{"formula": "CoRu", "sg": "R3̄m", "xc": "PBEsol", "remark": "not the ground state; doubtful", "spin polarization near EF [%]": 2.72, "largest atomic spin magnetic moment [μB]": 0.618}
{"formula": "HfVCrN3", "sg": "P3m1", "case": "at 4.5 GPa", "xc": "PBE", "spin polarization near EF [%]": -4.61, "largest atomic spin magnetic moment [μB]": 2.365}
{"formula": "AlS₈V₄", "sg": "F4̄3m", "xc": "r2SCAN", "remark": "doubtful: the average over energy may be far from the value at the Fermi level itself, and can even change the other way", "spin polarization near EF [%]": -41.29}
{"formula": "La2MoN2O2", "sg": "P-6m2", "xc": "WC", "remark": "doubtful", "spin polarization near EF [%]": -24.78}